Calculated properties

[r2SCAN+rVV10] TiN(111), with a full layer of O in the places of the next N, and H on one O in three, Cl atom (bonded to Ta, and to Ti of the surface) of intact adsorbed TaCl5, coverage 1.08 per nm² (remark: an idealized termination; a bond of the surface opens): bond length Cl-Ta = 2.55 Å, bond length Cl-Ti (to the surface) = 2.40 Å, height above the adsorbate-free surface's top heavy atom = 2.9 Å